Calculated properties

PBEsol on r2SCAN geometries predicts that Pd solute atom at an W lattice site, coherent TB on (112), in W (space group Im-3m) (remark: not checked against measurements) has a ΔE_seg (site adjacent to the fault plane, nearest position, negative = segregation favored) of -0.441 eV and an E_seg at the most stable site near the fault, negative for binding of -0.696 eV.